DFT results

When AlCu2GaS4 [No. 82] (ε_biax = +2.25% in the (001) plane) is calculated with DFT (PBE), the hole mass (harmonic mean over directions) is 0.539 m_e, the energy relative to the unstrained cell is 5.182 meV/atom and the mean in-plane stress, positive in tension is 1.952 GPa. When NaCa4AsO3 [P-6m2] is calculated with RPBE, the hole mass (harmonic mean over directions) is 2.517 m_e.